First-principles data

RPBE gives S diffusion along the coincidence interface of Cu(111) with O-terminated α-quartz SiO2(0001) (matched at 4:1 surface cells, rotated by 0°, SiO2 strained by 2.8% and 2.8%) (remark: the same calculation in r2SCAN missed its lab check; an idealized interface; may depend on the cell's width) an activation energy in the easiest direction minus the bulk value of -0.31 eV and an activation energy in the easiest direction minus the bulk value, plus the segregation energy of -1.30 eV.
RPBE gives Si diffusion along the Σ7 (21-30)[0001] symmetric tilt grain boundary in hcp Ru (remark: the same calculation in r2SCAN missed its lab check; may depend on the cell's width) an activation energy in the easiest direction minus the bulk value of -2.24 eV and an activation energy in the easiest direction minus the bulk value, plus the segregation energy of -3.54 eV.
r2SCAN predicts that Re diffusion along the Σ5 (210)[001] symmetric tilt grain boundary in fcc Rh (remark: this method missed its lab check; not relaxed in its magnetic state) has an activation energy in the easiest direction minus the bulk value of -2.18 eV and an activation energy in the easiest direction minus the bulk value, plus the segregation energy of -2.29 eV.